HSE03 predicts that monoclinic GeSiO4 (#3) (on the lattice of SnSiO4) has a computed smallest valence-to-conduction band gap at the same k-point of 5.216 eV.
PBE gives hexagonal VNaSeS (#187) a computed smallest valence-to-conduction band gap at the same k-point of 0.164 eV.